compound & system & theory & remark & result \\
\hline
low-density amorphous InGaZnO4 (5.24 g/cm³) & metal with a share of the trapped electrons at an O vacancy holding one H (charge -1; with two electrons trapped on metals) & HSE06 ΔSCF on r2SCAN geometries & not checked against measurements; a learned potential made the glass; without the cell's charged background, about 0.2 eV higher per unit of positive charge; some sites may ionize in a larger cell; some sites include a lasting rearrangement of the glass; most sites are probably less stable than at charge +1 & mean In 3d core-level binding-energy shift over 23 In sites (relative to the In mean in the defect-free film) -0.49 eV; min. ΔBE(In 3d) (23 In sites, vs. mean In BE of the defect-free film) -1.45 eV; In 3d BE shift vs. the defect-free film's In mean (highest of 23 sites occupied by In) 0.48 eV; average In 3d binding energy shift of the 12 In atoms coordinated by 3 O, with respect to the In average in the defect-free film -0.41 eV; average In 3d binding energy shift of the 9 In atoms coordinated by 4 O, with respect to the In average in the defect-free film -0.69 eV \\
c-indium oxide & niobium replacing indium, charge +2, on the In site with 6 O at 2.13 to 2.23 Å, atom: In with 6 O at 2.15 to 2.32 Å, 3.4 Å from the defect & HSE06 ΔSCF on r2SCAN geometries & such values missed their lab check, which had only other elements & In 3d core-level shift relative to the same site in the perfect crystal 0.85 eV; In 3d core-level binding energy shift relative to the average over In sites in the perfect crystal 0.81 eV \\
amorphous In-Ga-Zn oxide (In:Ga:Zn = 10:1:1) & In atom (neighbours O at 2.15, 2.18, 2.20, 2.20, 2.28 and 2.32 Å; nearest metal In at 3.18 Å; 3.63 Å from the defect) at interstitial H (charge +1; as a hydroxyl; nearest metals In at 2.5 Å, In at 2.6 Å, In at 2.6 Å, In at 2.9 Å and In at 3.1 Å) & HSE06 ΔSCF on r2SCAN geometries & not checked against measurements; a learned potential made the glass; without the cell's charged background, about 0.2 eV higher per unit of positive charge & In 3d XPS binding energy shift vs. the mean over In atoms in the defect-free film -0.09 eV \\
a-InGaZnO (In:Ga:Zn = 4:2:3) & In atom (neighbours O at 2.01, 2.08, 2.23 and 2.31 Å; H at 1.84 Å; nearest metal Ga at 3.10 Å; 1.84 Å from the defect) at an O vacancy holding two H (charge +2; as one H on metal and a hydroxyl; the missing O was bonded to 3 In; nearest metals In at 2.0 Å, In at 2.2 Å, In at 2.2 Å, Ga at 3.0 Å and Zn at 3.1 Å) & LAK ΔSCF on r2SCAN geometries & not checked against measurements; a learned potential made the glass; without the cell's charged background, about 0.2 eV higher per unit of positive charge & In 3d XPS binding energy shift vs. the mean over In atoms in the defect-free film 0.41 eV \\
amorphous indium zinc oxide with an atomic In:Zn ratio of 1:1 & In atom (with a share of the trapped electrons; neighbours O at 2.05, 2.18 and 2.22 Å; nearest metal In at 2.95 Å; 3.88 Å from the defect) at interstitial H (charge -1; as a hydroxyl; nearest metals In at 2.6 Å, In at 2.6 Å, Zn at 2.7 Å, In at 2.7 Å and In at 2.9 Å) & r2SCAN ΔSCF & not checked against measurements; a learned potential made the glass; it may ionize in a larger cell; metals trap two of the electrons, and in HSE06 such forms are almost never as stable as charge +1; without the cell's charged background, about 0.2 eV higher per unit of positive charge & In 3d XPS binding energy shift vs. the mean over In atoms in the defect-free film -0.16 eV \\
a-InGaZnO (In:Ga:Zn = 3:1:2) & In atom (neighbours O at 2.13, 2.17, 2.17, 2.17, 2.22 and 2.27 Å; nearest metal Zn at 2.91 Å), defect-free quenched configuration #2 & HSE06 ΔSCF on r2SCAN geometries & not checked against measurements; a learned potential made the glass & In 3d XPS binding energy shift vs. the mean over In atoms in the defect-free film -0.24 eV \\